Simulation summary

* Si dangling bond with mixed back-bonding (two C, one N) near nitrided-SiO2-covered 4H-SiC(11-20), 0.6 Å into the 4H-SiC from interface 1, total charge 0, reaction: Si• + HCl → Si-Cl + H: r2SCAN (remark: one path at one site in one model; the start is hardly a minimum; the reactants have a lower arrangement; not checked against measurements) energy of the initial state relative to the neutral dangling bond alone and HCl in the gas 0.77 eV
* unsaturated Si bond with three Si back-bonds near the SiO2/Si0.75Ge0.25(001) interface, Si0.75Ge0.25 being strained to Si, 0.8 Å into the Si0.75Ge0.25 from interface 2, total charge 0, reaction: Si• + HCl → Si-Cl + H: HISS (remark: one path at one site in one model; the released atom ends up bonded, not free; not checked against measurements) energy of the initial state relative to the neutral dangling bond alone and HCl in the gas 1.26 eV, energy of the transition state relative to the neutral dangling bond alone and HCl in the gas 1.82 eV, energy of the final state relative to the neutral dangling bond alone and HCl in the gas 0.41 eV, reaction energy from separated reactants to separated products 1.14 eV
* a Si dangling bond (backed by two Ge and one Si) near the interface of HfO2/SiO2 on Si0.75Ge0.25(001) strained to Si, 0.6 Å into the Si0.75Ge0.25 from interface 4, the lower (001) face of Si0.75Ge0.25 against SiO2, total charge 0, reaction: Si• + HCl → Si-Cl + H: HISS (remark: one path at one site in one model; the released atom ends up bonded, not free; not checked against measurements) energy of the initial state relative to the neutral dangling bond alone and HCl in the gas 1.31 eV, energy of the final state relative to the neutral dangling bond alone and HCl in the gas 1.01 eV, reaction energy from separated reactants to separated products 1.40 eV